Simulation summary

zinc-blende GaN (F-43m) by PBEsol on HSE06 bands with spin–orbit coupling => directionally averaged electron mobility at 300 K 1850 cm2/V·s, hole mobility μh at 300 K (averaged over directions) 87.19 cm2/V·s [experiment: electron mobility = 760 cm²/(V s) (β, 300 K), hole mobility = 40 cm²/(V s) (zincblende, 8e+16 carriers per cm³, p-type, highest measured)]
cadmium telluride by PBEsol on HSE06 bands with spin–orbit coupling => directionally averaged electron mobility at 300 K 1279 cm2/V·s, mean electron mobility in the plane of strain at 300 K 1279 cm2/V·s, electron mobility perpendicular to the strained plane at 300 K 1279 cm2/V·s, hole mobility μh at 300 K (averaged over directions) 101.1 cm2/V·s, hole mobility at 300 K averaged over directions in the strained plane 101.1 cm2/V·s, hole drift mobility perpendicular to the plane of strain (T = 300 K) 101.1 cm2/V·s [experiment: electron mobility = 1050 cm²/(V s) (zincblende, 300 K, high purity), hole mobility = 100 cm²/(V s) (300 K, undoped)]